TASK run on cadmium sulfide (No. 136), -3.6% strain along [110], no Poisson relaxation finished: calculated direct gap Eg,dir = 2.852 eV [measured: unstrained CdS (greenockite, P63mc): band gap = 2.4 eV]
HISS run on InGa4Sb5 (I-4m2) finished: calculated direct gap Eg,dir = 0.994 eV, reciprocal of the direction-averaged inverse hole effective mass = 0.110 m₀
hybrid DFT (HSE06) run on Ge3HfO8 (No. 12) finished: calculated direct gap Eg,dir = 3.956 eV
DFT (PBEsol) run on LaInSe2 (No. 160), fixed YInSe2 cell (remark: doubtful: the gap is so narrow that the bands may be crossed or inverted) finished: calculated direct gap Eg,dir = 0.800 eV